Computed values

| Formula | Space group | System | Theory | Remark | Result |
|---|---|---|---|---|---|
| RhLi₂K₂O₄ | C2/m | - | HISS | doubtful | calculated widest band gap in the vicinity of the Fermi level 2.201 eV |
| ZnCdGeO₄ | Cmcm | substitutional Hg impurity at the Cd site, substitution level 1/4 | DD-RSH-CAM | - | calculated widest band gap in the vicinity of the Fermi level 4.062 eV; calculated electronic gap between occupied and empty levels 4.062 eV |